trigonal F2O6P2Ti (space group P-3, No. 147), Si substituting for P (Si_P), 1/6 substitution; v2-sregTM (remark: doubtful: the moment doesn't fit the electron count, so bands are partly filled on this k-mesh); total magnetic moment per cell 0.558 Bohr magnetons; maximum site-projected spin moment 0.034 Bohr magnetons
tetragonal Au3Sb2Sn (space group I4/mmm, No. 139), (100) surface, thickness t = 8.0 Å; hybrid DFT (HSE06); WF 4.62 eV